DFT results

Task: estimate the DFT-LDA result for tetragonal SrHfO3 [I4/mcm] (-0.75% uniaxial strain along [110]).
Answer: E(ε) − E(0) 0.695 meV atom⁻¹ and uniaxial stress (tension positive) -2.235 GPa

Task: estimate the PET-OMAD-S+D3(BJ) (machine-learned potential) result for SbOBr [P4/nmm] (+4.5% biaxial strain in the (001) plane) (remark: doubtful: it relaxed to a cell whose proportions differ from the given one's by over 8%).
Answer: E(ε) − E(0) 33.59 meV atom⁻¹ and half-trace of the in-plane stress tensor (compression negative) 6.215 GPa